First-principles data

We ran GGA-PBEsol on Ga substituting for Si (next to 2 Co and 2 Ni) in Co3NiSi8 (P-1) (1 in 24) and found that its substitutional energy is 0.62 eV.
We ran GGA-PBEsol on Ta(V) in VO2(R) (+1.6% (001) epitaxial strain, dopant fraction 1/8) and found that its substitutional energy is -1.65 eV.